TiO2 (rutile), (101) film at +0.5% biaxial strain, space group P21/c, the ideal rutile cell's axes by DFT-LDA (remark: the same calculation in PBEsol on the r2SCAN+rVV10 structure missed its lab check) -> clamped-ion permittivity ε_∞,a 7.40, ε_∞ (E ∥ b) 7.42, ε_∞ (E ∥ c) 8.91